First-principles data

[HSEsol] ordered Mg0.2Cd0.2Zn0.6Te(100) surface [Imm2], 8.8 Å thick layer: computed E_g = 2.53 eV
[HSE06] cotunnite-type calcium fluoride, neutral H at an interstitial site (H(i)), 24 atoms/cell: largest host-atom relaxation distance = 0.219 Å
[HSEsol] Sc3PtGa5(10-10) surface [P-62m], 5.7 Å thick layer (remark: doubtful: it includes the strain energy of another functional's geometry): surface formation energy = 1.83 J m⁻²
[r2SCAN] Zr2TiN [Immm], (010) surface, 6.1 Å film: computed E_g = 0.00 eV
[PBEsol] ScTiSi(001) surface [P4/nmm], 21.5 Å thick layer: WF = 3.20 eV
[r2SCAN+D3(BJ)-ATM] HfTeHI [R3m], neutral Te-on-I antisite defect (Te(I)), 28-site supercell, all Δμ = 0 relative to the elemental phases: E_f = 1.29 eV
[PBEsol] Ge2Si [P-3m1], P substituting for Si (next to 3 Ge and 1 Si), 1 in 12: computed HOMO-LUMO energy gap ΔE_HL = 0.000 eV
[PET-OMat-S (machine-learned potential)] AuCu5Sn6(11-20) surface [P-31m], 7.2 Å thick layer: surface formation energy = 0.65 J m⁻²